Calculated properties

At the transition-state theory on r²SCAN+rVV10 level, (cyclopentadienyl)tris(dimethylamido)hafnium adsorbed on a full inhibitor layer of 1-octanethiol (bound by OctSH + OH* → C8H17S* + H2O; 4.2 per nm²), less one molecule per cell, on a-HfO2 with an OH site density of 6.7 sites/nm² (slab cell with a surface area of 1.19 nm²) (remark: not checked against measurements; one patch of a glass that a learned potential made; with estimated vibrations) shows an Arrhenius activation energy of molecular desorption at 250 °C of 0.79 eV, a log10 of the attempt frequency for molecular desorption in s⁻¹ at 250 °C of 19.1, a decadic logarithm of the molecular desorption rate constant in s⁻¹ at 150 °C of 9.7, a decadic logarithm of the molecular desorption rate constant in s⁻¹ at 250 °C of 11.5 and a decadic logarithm of the molecular desorption rate constant in s⁻¹ at 350 °C of 12.7.

At the transition-state theory on r²SCAN+rVV10 level, bis(N,N'-diisopropylacetamidinato)manganese adsorbed on a full inhibitor layer of (dimethylamino)trimethylsilane (bound by SiMe3(NMe2) + H* → SiC3H9* + C2H7N; 2.8 per nm²), less one molecule per cell, on a-SiO2 with an OH site density of 4.1 sites/nm² (slab cell with a surface area of 1.45 nm²) (remark: not checked against measurements; crowded by its periodic images; one patch of a glass that a learned potential made; the slab has a lower form; with estimated vibrations) shows an Arrhenius activation energy of molecular desorption at 250 °C of 0.78 eV, a log10 of the attempt frequency for molecular desorption in s⁻¹ at 250 °C of 20.0, a decadic logarithm of the molecular desorption rate constant in s⁻¹ at 150 °C of 10.6 and a decadic logarithm of the molecular desorption rate constant in s⁻¹ at 250 °C of 12.4.